Calculated properties

compound  system  theory  remark  Zn 2p3/2 binding energy (referenced to the vacuum level of the adsorbate-free surface, calibrated to one measured line) [eV]
hydroxyl-terminated wurtzite ZnO(0001) with bridging OH at a surface density of 5.6 nm⁻²  surface Zn atom (bonded to 4 O; 1.3 Å below the adsorbate-free surface's top heavy atom) beside intact adsorbed HCOOH, θ = 0.92 nm⁻²  r²SCAN ΔSCF on r²SCAN+rVV10 geometries  the slab has an unscreened polarization field; the slab's own field lowers the top's lines by roughly 0.2 eV against the substrate's; its calibration, in a metal, may not carry over; at best metastable, as a reacted form is lower; a bond of the surface opens  1024.78